- monoclinic zirconium oxide, Mg–Nb defect pair (MgZr–NbZr), charge -2, spin 1/2, about C1 symmetry, nucleus: O with 3 Zr at 2.13 to 2.27 Å and 1 Nb at 2.19 Å, 2.19 Å from the atom with the most spin: DD-PBE0 on HSE06 geometries (remark: the sign means little, as η is near 1) quadrupole coupling eQVzz/h of ¹⁷O 1.02 MHz
- m-hafnium dioxide, Sr–vacancy defect pair (SrHf–VO), charge -1, spin 1/2, on the O site with 3 Hf at a mean 2.08 Å, about C1 symmetry, nucleus: O with 4 Hf at 2.17 to 2.28 Å, 2.18 Å from the atom with the most spin: r2SCAN on HSE06 geometries quadrupole coupling eQVzz/h of ¹⁷O 0.69 MHz, net spin on the atom (in its Voronoi cell) 0.088 electrons
- MgO (Fm-3m), Os on Mg's site, charge -1, spin 1/2, about D4h symmetry, nucleus: O with 5 Mg at 1.90 to 2.07 Å and 1 Os at 2.43 Å, 2.43 Å from the atom with the most spin, mean of 2 alike: r2SCAN on HSE06 geometries quadrupole coupling eQVzz/h of ¹⁷O -0.37 MHz, net spin on the atom (in its Voronoi cell) 0.123 electrons
- corundum (aluminium oxide), Y–Zr defect pair (YAl–ZrAl), charge 0, spin 1/2, about C3 symmetry, nucleus: O with 2 Al at 1.83 to 1.84 Å, 1 Zr at 2.16 Å and 1 Y at 2.28 Å, 2.16 Å from the atom with the most spin, mean of 3 alike: r2SCAN on HSE06 geometries quadrupole coupling eQVzz/h of ¹⁷O -3.32 MHz, net spin on the atom (in its Voronoi cell) 0.044 electrons